Simulation summary

Crystal  Space group  Case  Functional  Remark  Result
Ce-substituted Pca2₁ ZrO2, 6.25% of cation sites  -  film orientation (001), biaxial strain 0%, one Zr30Ce2O64 SQS, switching path: uniform, via Pbcm, oxygen through the cation planes  PBEsol  not checked against measurements  energy barrier for polarization reversal 137.5 meV per formula unit; relative energy of the reversed state (initial state = 0, dopants not redistributed) -0.1 meV per formula unit; spontaneous polarization P_s (half the switched charge along c) 68.4 μC/cm2
Ga1 N1  -  Na_{Ga}, minimum-energy configuration at every charge state  r2SCAN  not checked against measurements  relaxation volume of the defect with charge 0 7.9 Å^3; rate of change of formation energy with (001) in-plane biaxial tensile strain at charge 0 -129 meV/%; ∂E_form/∂ε for [100] uniaxial loading with free lateral relaxation, tensile strain positive, charge 0 -43 meV/%
non-crystalline Si3N4 with 4.3 surface NH2 and 4.3 surface NH per square nanometer  -  reaction N-H* + HfCp(NMe2)3 → N-Hf(C5H5)(NMe2)2* + HNMe2 (HfCp(NMe2)3 = (cyclopentadienyl)tris(dimethylamido)hafnium) at a full inhibitor layer of acetic acid (bound by AcOH + NH2* → C2H3O2* + NH3; 4.3 per nm²), lateral cell area 1.16 nm², under 10 Pa of gas  transition-state theory on ωB97M-V//r²SCAN+rVV10  not checked against measurements; a spectator ligand has slipped on or left its metal; from a constrained structure, not a true saddle; its edge-sharing tetrahedra may be unusually reactive; one patch of a glass that a learned potential made; the slab has a lower form; with estimated vibrations  log10(r_net / s⁻¹) per site at 150 °C, competing reactions neglected -17.5; log10(r_net / s⁻¹) per site at 250 °C, competing reactions neglected -15.0; log10(r_net / s⁻¹) per site at 350 °C, competing reactions neglected -13.2
amorphous In-Ga-Zn-O (In:Ga:Zn = 2:1:2)  -  Zn atom (neighbours O at 1.93, 1.96 and 2.01 Å; nearest metal Zn at 2.81 Å; 1.47 Å from the defect) with the most spin in its sphere at an O vacancy (charge +1; the missing O was bonded to 1 In and 3 Zn; nearest metals Zn at 1.5 Å, Zn at 2.1 Å, In at 2.5 Å, Zn at 3.5 Å and Ga at 3.6 Å)  r2SCAN  a learned potential made the glass; it may ionize in a larger cell; this form is never the stable one in HSE06  s-projected atomic spin population (PAW sphere) 0.085 electrons; p component of the local spin magnetization in the PAW sphere 0.069 electrons; n_d↑ − n_d↓ in the atom's PAW sphere -0.010 electrons
alpha-Al2O3  R-3c  (C_{O} + H_{i}) complex, charge +3, atom: C with 1 H at 1.06 Å, 2 O at 1.47 to 1.51 Å and 2 Al at 2.14 to 2.25 Å, part of the defect  r²SCAN ΔSCF  such values missed their lab check  C 1s BE shift due to initial-state effects, relative to the C-on-Al defect at q = +1 -2.97 eV
low-density a-InGaZnO4 model with ρ = 4.75 g·cm⁻³  -  O atom (neighbours Ga at 1.87 Å (which has 4 O), Ga at 1.88 Å (4 O), Zn at 1.91 Å (4 O)), defect-free, melt-quenched sample 5  r2SCAN  not checked against measurements; a learned potential made the glass  O 1s binding energy shift without final-state effects, relative to the O average in the defect-free film 0.73 eV
surface reaction SiClOCH(CH2N(CH3)2)(CH3)(ads) → dmap(ads) + SiCl(ads) on Ni/Si-terminated NiSi(111)  -  dmap: 1-dimethylamino-2-propoxide  r²SCAN+rVV10//rev-vdW-DF2  the same calculation in rev-vdW-DF2 missed its lab check; the saddle has no imaginary mode on a rigid slab; the barrier may be too low, as DFT didn't follow the whole path  reaction barrier measured from the adsorbed reactant 0.22 eV
tin substituting for gallium together with added hydrogen near the amorphous Al2O3/amorphous InGaZnO4 interface  -  within non-crystalline InGaZnO4, 0.6 Å from interface no. 1  HISS  one site in one model; not checked against measurements  ΔE_pass relative to H2 molecules, E_F at mid-gap of a-InGaZnO4 (negative = exothermic) -2.04 eV